Calculated properties

With r²SCAN, we obtain for Ta solute at the (112̄1)[11̄00] STGB in hcp Ru (sitting substitutionally on Ru positions, solute excess counted as 1.19 solute atoms per nm²) a shortest Ta-Ru distance of 2.57 Å, a Bader charge of the Ta solute of 1.40 e and an expansion normal to the boundary, relative to the clean one of 0.02 Å.